Calculated properties

Crystal & Symmetry & Method & Computed bandgap [eV] \\
\hline
RuCu8 & I4/mmm & DFT-PBEsol & 0.00 \\